{"compound": "(110)-oriented silicon with hydrogen surface termination outside the reaction site", "system": "band of the bend of SiH bonded to Si (one mode per cell) at the reacting site after the step Si2H5* → SiH* + SiH4(g) (at two bonded surface atoms (Si-Si2H5 and Si-H)), supercell cross-section 1.3 nm²", "method": "GGA-PBEsol", "remark": "not checked against measurements; the product may have lower forms", "IR intensity per cell with the field normal to the surface [km/mol]": 0.1}
{"compound": "a-SiO2 (4.1 OH/nm²)", "system": "band of the rock of CH3 bonded to N (mixed with the antisymmetric Si-O stretch of O bonded to two Si; the 3rd highest in wavenumber of 6 such; 6 modes per cell) at the reacting site after the step O-H* + SiMe2(NMe2)2 → O-SiMe(NMe2)2* + CH4, supercell cross-section 1.5 nm²", "method": "r²SCAN+rVV10", "remark": "not checked against measurements; one small patch, and a learned potential made the glass; the product may have lower forms", "IR intensity per cell with the field normal to the surface [km/mol]": 130}
{"compound": "(10-10) surface of AlN with one NH2 group bonded to each outermost aluminum and one hydrogen atom to each outermost nitrogen", "system": "band of the antisymmetric N-H stretch of hydrogen-bonded NH2 bonded to Al (one mode per cell) at the reacting site after the step N-H* + Hf(NMe2)4 → N-Hf(NMe2)3* + HNMe2, supercell cross-section 0.9 nm²", "method": "rev-vdW-DF2", "remark": "not checked against measurements; the product may have lower forms", "IR intensity per cell with the field normal to the surface [km/mol]": 5.6}
{"compound": "Ge(100)-(2×1)-H phase with all dimers doubly occupied as H–Ge–Ge–H", "system": "band of the antisymmetric C-H stretch of CH3 bonded to N (the lower in wavenumber of 2 such; 9 modes per cell) at the reacting site after the step Ge-H* + Hf(NMe2)4 → Ge-Hf(NMe2)3* + HNMe2, supercell cross-section 1.3 nm²", "method": "rev-vdW-DF2", "remark": "not checked against measurements; the product may have lower forms", "IR intensity per cell with the field normal to the surface [km/mol]": 110}
{"compound": "β-phase Si3N4 (0001) surface with areal densities of 6.0 NH2/nm² and 6.0 NH/nm²", "system": "band of the N-Si stretch of SiH3 bonded to N (mixed with the Si-N stretch of NH bonded to two Si; one mode per cell) at the reacting site after the step N-H* + SiH3(NiPr2) → N-SiH3* + HNiPr2, supercell cross-section 1.5 nm²", "method": "r²SCAN+rVV10", "remark": "not checked against measurements; the product may have lower forms", "IR intensity per cell with the field normal to the surface [km/mol]": 100}
{"compound": "clean Ru(0001)", "system": "band of the C-C stretch of CH bonded to two C and Ru (mixed with the bend of CH bonded to two C and Ru; the 3rd highest in wavenumber of 4 such; one mode per cell) at the reacting site after the step aniline → NHPh* + H* (aniline dissociates at a bond to H), supercell cross-section 1.0 nm²", "method": "r²SCAN+rVV10", "remark": "not checked against measurements; the product may have lower forms", "IR intensity per cell with the field normal to the surface [km/mol]": 0.1}
{"compound": "surface-hydroxylated α-Al2O3(0001) with both non-bridging (5.1 nm⁻²) and bridging (5.1 nm⁻²) OH", "system": "band of the bend of OH bonded to Al (mixed with the antisymmetric Al-O stretch of OH bonded to three Al; bend of OH bonded to three Al; 7 modes per cell), supercell cross-section 1.4 nm²", "method": "r²SCAN+rVV10", "remark": "not checked against measurements", "IR intensity per cell with the field normal to the surface [km/mol]": 490}
{"compound": "2×1 Si0.25Ge0.75(001) with an adlayer of hydrogen everywhere but the reacting site", "system": "band of the antisymmetric deformation of SiH3 bonded to Si (4 modes per cell) at the reacting site after the step Si2H6(g) → SiH3* + SiH3* (at the two atoms of one dimer (bare Si and bare Si)), supercell cross-section 2.5 nm²", "method": "GGA-PBEsol", "remark": "not checked against measurements; the product may have lower forms; rough, from few k-points", "integrated IR absorption intensity per cell, summed over both in-plane polarisations [km/mol]": 260}
{"compound": "(10-10) surface of GaN with one NH2 group bonded to each outermost gallium and one hydrogen atom to each outermost nitrogen", "system": "band of the bend of NH bonded to three Ga (12 modes per cell), supercell cross-section 1.0 nm²", "method": "GGA-PBEsol", "remark": "not checked against measurements", "IR intensity per cell with the field normal to the surface [km/mol]": 0.3}
{"compound": "bixbyite In2O3(111) hydroxylated to 3.4 bridging OH groups per nm²", "system": "band of the Hf-O stretch of O bonded to Hf and three In (mixed with the skeletal bend at In bonded to six O; one mode per cell) at the reacting site after the step O-H* + HfCl4 → O-HfCl3* + HCl, supercell cross-section 1.8 nm²", "method": "GGA-PBEsol", "remark": "not checked against measurements; the product may have lower forms", "IR intensity per cell with the field normal to the surface [km/mol]": 110}
{"compound": "hydroxylated wurtzite ZnO(10-10), with 3.0 terminal OH, 3.0 bridging OH and 3.0 H2O per nm²", "system": "band of the scissor of OH2 bonded to Zn (4 modes per cell), 1.3 nm² cell", "method": "rev-vdW-DF2", "remark": "not checked against measurements", "IR intensity per cell with the field normal to the surface [km/mol]": 2.1}